## NiGa2Al6 (space group Immm)
r2SCAN results
permittivity at 633 nm (ε1): 28
permittivity at 633 nm (ε2): 22